DFT results

Sr-Pd-Ni-Al compound SrPdNiAl₅ [Imm2] by r2SCAN → V/N 18.2 Å^3/atom
Co-Pd compound Co₅Pd₂ [C2/m] by PBEsol → V/N 11.8 Å^3/atom
BiMnO3 [C2/c], no spin by r2SCAN → V/N 11.2 Å^3/atom
AsBGaSb [Pmm2] by r2SCAN → V/N 20.6 Å^3/atom
ordered InGaSn₀.₅Ge₀.₅Te₃ [Amm2] by r2SCAN → V/N 28.8 Å^3/atom
V-Pd-Pt compound V₄Pd₃Pt [Fmm2] by PBEsol → V/N 13.7 Å^3/atom
PdAu [Fd-3m] by r2SCAN → V/N 16.2 Å^3/atom
Ca4As2HBr [R3m], R3m order with 30% unlike pairs by PBEsol → V/N 25.0 Å^3/atom
ZnGa2GeO6 [R3] by SevenNet-l3i5+D3(BJ) (machine-learned potential) → V/N 10.0 Å^3/atom
As₂In₃N [P3m1] by MACE-MPA-0 (machine-learned potential) → V/N 24.6 Å^3/atom
Y-Co-Zn compound Y₃CoZn₂ [P4/mmm], at 1 GPa by PBEsol → V/N 20.2 Å^3/atom
HfO₆Si₂ [C222], at 5 GPa by PBEsol → V/N 16.2 Å^3/atom
Fe-Ag compound FeAg₈ [I4/mmm] by PBEsol → V/N 16.2 Å^3/atom
Na₂Se₃Si [Cmc2₁] by r2SCAN → V/N 27.7 Å^3/atom
UPdBi2 [P4/nmm] by PBEsol → V/N 23.9 Å^3/atom
chalcopyrite-type Sb₂SnZn, -2% biaxial strain in the (110) plane by HSE06 → V/N 30.8 Å^3/atom